Task: estimate the r2SCAN+rVV10 result for the (01-14) surface of Zn2GeTe4 [P-3m1].
Answer: work function 5.01 eV

Q: What does r2SCAN meta-GGA give for a (012)-oriented Ni<sub>3</sub>PdSi<sub>4</sub> surface [#11] (no spin)?
A: The work function is 4.78 eV.

Q: What does r2SCAN+rVV10 give for the (0001) surface of Rh3SbTe2 [P63/mmc]?
A: The work function is 4.58 eV.

Q: What does r2SCAN meta-GGA give for a (122)-oriented Mn<sub>2</sub>FeRh<sub>4</sub>Sn surface [#59]?
A: The work function is 4.53 eV.

Task: estimate the r2SCAN meta-GGA result for a (021)-oriented LaPa<sub>3</sub>N<sub>4</sub> surface [#65].
Answer: work function 2.35 eV

Q: What does r2SCAN meta-GGA give for the (211) surface of Pt2AuAl [P4/mbm]?
A: The work function is 4.95 eV.

Q: What does r2SCAN meta-GGA give for a (311)-oriented Ni<sub>2</sub>TiIn surface [#225] (no spin)?
A: The work function is 4.11 eV.

Task: estimate the r2SCAN meta-GGA result for the (211) surface of LiTa3O3 [Pm-3m].
Answer: work function 3.61 eV

Task: estimate the r2SCAN meta-GGA result for a (112)-oriented Au<sub>7</sub>Cd surface [#139].
Answer: work function 4.88 eV

Task: estimate the r2SCAN meta-GGA result for the (110) surface of Co2Rh [I4/mmm].
Answer: work function 4.92 eV

Task: estimate the r2SCAN meta-GGA result for a (20-3)-oriented Ca<sub>3</sub>Pt<sub>2</sub> surface [#12].
Answer: work function 2.51 eV

Q: What does r2SCAN meta-GGA give for a (001)-oriented Ti<sub>2</sub>Nb<sub>2</sub>N<sub>3</sub> surface [#51]?
A: The work function is 2.98 eV.

Q: What does r2SCAN meta-GGA give for a (110)-oriented Mn<sub>3</sub>Os<sub>2</sub>Si surface [#71]?
A: The work function is 3.93 eV.

Q: What does r2SCAN meta-GGA give for the (001) surface of PaV2Si2C [I4/mmm]?
A: The work function is 4.94 eV.

Q: What does r2SCAN meta-GGA give for the (001) surface of SrIrIn4 [Pmma]?
A: The work function is 3.14 eV.

Q: What does r2SCAN meta-GGA give for a (10-12)-oriented MAX-phase Mo<sub>2</sub>GaC surface?
A: The work function is 3.93 eV.